Calculated properties

DFT-r2SCAN predicts that monoclinic BeAlSiP3 (#9) has a mean distance from P to its 4 nearest neighbours of 2.271 Å. DFT (LDA) predicts that monoclinic CsVSe2 (#15) has a net magnetic moment of 0.18 μB/atom. BLYP gives tetragonal Ti2WRh (#123) a density of states within about 0.2 eV of the Fermi level of 0.733 states/eV per atom and a mean Fermi velocity of 3.457 10⁵ m/s. DFT-PBEsol predicts that orthorhombic Bi2SeO6 (#68) (remark: doubtful) has a hole mass (harmonic mean over directions) of 1.569 m_e.